Calculated properties

Si0.5Ge0.5(100)-2×1 with one H saturating the dangling bond of each dimer atom, etch step (*Ge)2(*SiH)Ge• + CH3F(g) → (*Ge)2(*SiH)GeF + CH3(g) (the dangling bond taking F from CH3F), periodic slab with a lateral area of 1.22 nm²; rev-vdW-DF2//r2SCAN+rVV10 (remark: r2SCAN+rVV10 missed its lab check on barriers; one random arrangement of the alloy; semilocal DFT tends to lower or remove radicals' barriers); E_a (from the adsorbed state) 0.92 eV; TS energy relative to isolated reactants 0.70 eV; ΔE‡_rev (adsorbed products → TS) 0.65 eV; overall E_a (max. rise from any state to a later one, incl. desorption) 0.92 eV
ordered Hf0.5Zr0.5O2 (Pc), vacancy-Sc pair (V_O–Sc_Hf), polar orthorhombic phase, Hf and Zr in alternate (001) planes, charge 0, spin 1/2, on the O site with 2 Hf and 1 Zr at a mean 2.11 Å, about C1 symmetry, nucleus: O with 1 Hf at 2.03 Å, 1 Zr at 2.13 Å and 1 Sc at 2.14 Å, 3.15 Å from the atom with the most spin; HSE06 hybrid DFT; isotropic hyperfine parameter a for ¹⁷O -12.2 MHz; electron–nuclear dipolar coupling constant T for ¹⁷O (A∥ = A_iso + 2T) -2.81 MHz; ¹⁷O quadrupole coupling constant 0.88 MHz; EFG asymmetry (V_xx − V_yy)/V_zz 0.86; atomic spin population (Voronoi partitioning) 0.041 electrons; atomic s spin population ρ_s (PAW sphere) 0.001 electrons
tetragonal TiAlN2 (I4_1/amd), S bound to the Al vacancy, 2 N adjacent to S, one Ti relocated from its regular position to one of the Al sites, including the cost of creating the vacancy, reference states: gaseous S2 for S, pure Al for the removed atom; PBEsol on rescaled r2SCAN geometries (remark: not checked against measurements); solution energy without ZPE correction 5.25 eV; ZPE-corrected solution energy (ZPE from r2SCAN) 5.30 eV
CH2* → CH* + H* on Rh(100); rev-vdW-DF2; C-H bond length in the transition state (breaking bond) 1.42 Å; imaginary frequency of the transition state (magnitude, rigid slab) 509 1/cm; net QTAIM charge on the adsorbate in the transition state -0.36 e; ΔE_ZPE‡ for the forward reaction -0.06 eV
perovskite SrZrO3 with 2 Hf for Zr in 8 formula units, one quasi-random cell, stress-free, space group P21/m, pseudocubic axes a ≤ b ≤ c; PBEsol on r2SCAN+rVV10 geometries (remark: not checked against measurements); average Born effective charge of Sr along the a axis 2.46 e; mean Born effective charge Z*_bb of Sr 2.52 e; mean cc component of the Born effective charge tensor of Sr 2.52 e; average Born effective charge of Hf along the a axis 5.71 e; mean Born effective charge Z*_bb of Hf 5.92 e; mean cc component of the Born effective charge tensor of Hf 5.81 e
C2H5 adsorbed on F-precovered Ru(0001) with 11.8 F atoms per nm², simulation cell of 1.02 nm² in the surface plane; rev-vdW-DF2 (remark: the layer rearranges into a higher form than its reference, and a lower one may exist); shortest C–Ru bond length between adsorbate and surface 2.20 Å; shortest H–Ru bond length between adsorbate and surface 1.94 Å; r_max(C–H), adsorbate-internal bonds 1.15 Å; C–C bond length in the adsorbate 1.53 Å
hexagonal GeO2, Y-Y pair (Y_Ge–Y_Ge), q = 0; r2SCAN meta-GGA; Bader charge on a single O atom at 3.4 Å from the defect centre -1.27 e; partial charge q from Bader analysis of one O atom 3.8 Å away from the defect center, the lower in signed value of 2 types there -1.31 e; net Bader charge of one oxygen atom located 3.8 Å from the center of the defect, for the higher-valued of 2 kinds of site there -0.61 e; q_Bader(O) averaged over 2 atoms 3.9 Å from the defect center -1.29 e; q_Bader(O) averaged over 2 atoms 4.1 Å from the defect center -1.27 e; Bader charge on a single Ge atom at 4.9 Å from the defect centre 2.50 e
Nb 3-atom cluster supported on TiN(111) with a complete O layer occupying the next layer of N sites, putative global minimum, unreacted with the surface; DFT (PBEsol) (remark: the same calculation in r2SCAN+rVV10 missed its lab check; rests on an intact structure that is metastable against reacting with the surface; the program warned about an electronic state; an idealized termination); per-atom atomisation energy of the adsorbed cluster into gas-phase atoms, leaving the clean slab 5.90 eV
the aqueous cleavage of the Si-O bond of SiF3-OGe(OH)3 (a cluster model of SiGe's oxide) by H3PO4, 3 further explicit waters, etchant at 1 mol/L, associative path; ωB97M-V/SMD//B3LYP-D4 (remark: this method missed its lab check); common logarithm of the transition-state theory (TST) rate per bond per second in 1 molar etchant at 25 °C 5.8
gas-phase abstraction Si(CH3)3(N(CH3)2) + CF3 → Si(CH2)(CH3)2(N(CH3)2) + CHF3; transition-state theory with Eckart tunneling on r2SCAN-D4//ωB97X-D3(BJ); common logarithm of the high-pressure limiting rate coefficient in cm³ molecule⁻¹ s⁻¹ at 100 °C -15.9; common logarithm of the high-pressure limiting rate coefficient in cm³ molecule⁻¹ s⁻¹ at 200 °C -15.6; common logarithm of the high-pressure limiting rate coefficient in cm³ molecule⁻¹ s⁻¹ at 300 °C -15.4; common logarithm of the high-pressure limiting rate coefficient in cm³ molecule⁻¹ s⁻¹ at 400 °C -15.2
β-Si3N4 (P63/m), S on N's site, 2c (on the threefold axis) N site, charge -1, no free-carrier scattering, 1e20 defects/cm³, averaged over directions; HSE06 (partly with r2SCAN force constants) + T-matrix and Boltzmann transport (remark: the same calculation in r2SCAN missed its lab check on dopants that give free carriers; the defect's scattering is probably a little low; this method makes the pure crystal's conductivity far too high); phonon thermal conductivity at 300 K with defect-induced force-constant changes but no mass difference 113 W/(m K)
the Ir adatom on fcc Ir(210), ideal cut; r2SCAN meta-GGA (remark: not checked against measurements; this ideal face wouldn't be stable in equilibrium); ν_0 along [001] from the Vineyard formula 19 THz; ν_imag at the saddle point (magnitude), along [001] 1.0 THz
HI surface species on tetragonal MoSi2(110) with Mo and Si in the outermost layer; RPBE//rev-vdW-DF2 (remark: the same calculation in rev-vdW-DF2 missed its lab check on binding energies); harmonic Gibbs free energy of adsorption at 10 Pa and 200 °C 0.83 eV; harmonic Gibbs free energy of adsorption at 10 Pa and 300 °C 1.04 eV; harmonic Gibbs free energy of adsorption at 10 Pa and 400 °C 1.25 eV
gaseous S(OiPr)2, name: diisopropoxosulfur; CCSD(T)//ωB97X-D3(BJ) (remark: not checked against measurements; spin-contaminated); VDE (anion) 2.38 eV
a-Ga-Zn-O (cation ratio Ga:Zn = 2:1), Ga atom (bonded to 5 O at 1.86 to 1.97 Å), pristine structure from quench run 6; r2SCAN meta-GGA (remark: such values missed their lab check; a learned potential made the glass); C_Q (e²qQ/h) of ⁷¹Ga -4.6 MHz; electric-field-gradient (EFG) asymmetry η 0.70
Si2CN4 (Aea2), Fe on Si's site; r2SCAN meta-GGA (remark: this charge state isn't settled); d_NN(Fe–N) at q = +1 1.80 Å; displacement of Fe from the lattice site in charge state +1 0.09 Å